Computed values

NbAl3 [I4/mmm], interstitial P, most stable site, P next to 5 Al and 3 Nb, host Al displaced off the lattice sites, P taken from PH3 with release of H2
functional: r2SCAN
remark: not checked against measurements
dissolution energy neglecting zero-point vibrations: 4.17 eV
ZPE-corrected solution energy: 3.99 eV

an extra Sn atom in amorphous Ta40W35Si25, relaxed from the largest voids, mean over sites
functional: PBEsol on r2SCAN geometries
remark: not checked against measurements; a learned potential made the glass; an estimate, as the glass settled further at some sites
heat of solution relative to bulk Sn: 1.75 eV

interstitial Ti in organosilicate glass (SiCOH) with CH2 making up a quarter of the inter-silicon bridges, charge +1, Fermi level at mid-gap, mean over cells' lowest sites
functional: DD-PBE0 on r2SCAN geometries
remark: not checked against measurements; the glass is a bond-switching model
incorporation energy relative to an isolated Ti atom: -2.91 eV

extra Ir atom in porous OSG (SiCOH) with CH3:Si = 2:3, charge +1, Fermi level at mid-gap, mean over cells' lowest sites
functional: r2SCAN+rVV10 on r2SCAN geometries
remark: not checked against measurements; the glass is a bond-switching model
heat of solution relative to bulk Ir: 4.46 eV
incorporation energy relative to an isolated Ir atom: -3.12 eV